Computed values

Formula; System; Theory; Remark; Result
scission of SiCl2I2* into SiClI2* and Cl* on the (011) face of IrSi terminated by Si (axes b < a < c); -; harmonic transition-state theory on r2SCAN+rVV10//rev-vdW-DF2; "the same calculation in rev-vdW-DF2 missed its lab check on barriers; only an estimate, as no saddle converged"; "log10 of the forward rate constant in s⁻¹ at 200 °C 4.5; log10 of the forward rate constant in s⁻¹ at 300 °C 6.0; log10 of the forward rate constant in s⁻¹ at 400 °C 7.2; log10 of the reverse rate constant in s⁻¹ at 300 °C, per site at unit coverages -11.7; base-10 logarithm of the reactive sticking coefficient at 300 °C -3.6"
SiH3CH3 adsorbate on the Co/Si-terminated CoSi(100) facet; -; detailed balance with unit sticking on rev-vdW-DF2; this method missed its lab check on binding energies; "log10(k_d/s⁻¹) for desorption at 200 °C 3.9; log10(k_d/s⁻¹) for desorption at 300 °C 6.0; log10(k_d/s⁻¹) for desorption at 400 °C 7.5"
SrTiO3-based perovskite alloy with 4 Y on the Sr sublattice and 4 Al on the Ti sublattice per 8 formula units; single SQS, zero stress, space group P1, pseudocubic axes with a ≤ b ≤ c; DFT-LDA; not checked against measurements; "cell length a 3.743 angstrom; unit cell parameter b 3.760 angstrom; lattice constant c 3.769 angstrom; V_f.u. 53.05 Å^3; mean angle subtended at a shared anion by adjacent octahedral cations 158.3 degrees; largest cell-angle deviation Δθ_max from 90° 0.6 degrees"
gaseous HfH(NMe2)2⁻; singlet, anion of: bis(dimethylamido)hydridohafnium; r2SCAN-D4//ωB97X-D3(BJ); -; E(triplet) − E(singlet) 0.20 eV
amorphous SiO2 surface bearing 4.1 OH groups per nm²; "reaction O-H* + MoO2Cl2 → O-MoO2Cl* + HCl at a full inhibitor layer of butylphosphonic acid (bound by BuPO3H2 + OH* → PC4H10O3* + H2O; 3.4 per nm²), lateral cell area: 1.45 nm²"; ωB97M-V//r2SCAN+rVV10; "not checked against measurements; an unconfirmed saddle; one patch of a glass that a learned potential made; the slab has a lower form"; "E_TS − E(separated reactants) 1.10 eV; surface reaction barrier starting from the adsorbed state 2.04 eV"
Cr(CO)6 adsorbed on hydroxylated monoclinic ZrO2(-111), with 4.5 bridging OH per nm²; coverage 0.75 per nm², intact; HSE06-D3//r2SCAN+rVV10; not checked against measurements; adsorption energy, defined as E(adsorbate/surface) − E(surface) − E(free adsorbate) -0.82 eV
C2H5 adsorbed on Si-terminated t-WSi2(112); -; r2SCAN+rVV10//rev-vdW-DF2; the same calculation in rev-vdW-DF2 missed its lab check; ΔE_form (ref. CH4(g) and H2(g)) 0.18 eV
low-density a-InGaZnO4 model with ρ = 5.24 g·cm⁻³; O atom (bonded to 2 In and 2 Zn at 1.92 to 2.23 Å), quenched, defect-free, sample ID 3; LAK on r2SCAN geometries; "such values missed their lab check; a learned potential made the glass"; C_Q(¹⁷O) 1.85 MHz